HfNi5 (space group F-43m) by r2SCAN+rVV10 -> calculated band gap 0.00 eV